Calculated properties

reaction intermediate of MoF6 + BCl3 → MoClF5 + BCl2F (ligand exchange, gas phase), spin singlet, original and newly formed bonds coexisting / ωB97X-D3(BJ) / d(B–F) for the bond formed by the reaction: 1.45 Å / Mayer bond order (MBO) of the B–F bond created during the reaction: 0.77
reaction Rh(Me-amd)(CO)* → Rh(CO)* + Me-amd* on Al/Rh-terminated RhAl(110), Me-amd: N,N'-dimethylacetamidinate / harmonic transition-state theory on rev-vdW-DF2 (remark: this method missed its lab check on barriers) / log₁₀ of the forward rate constant kf (s⁻¹) at 200 °C: 10.3 / log₁₀ of the forward rate constant kf (s⁻¹) at 300 °C: 10.8 / log₁₀ of the forward rate constant kf (s⁻¹) at 400 °C: 11.2 / log10 of the reverse reaction rate per site in s⁻¹ at unit coverages and 300 °C: 12.8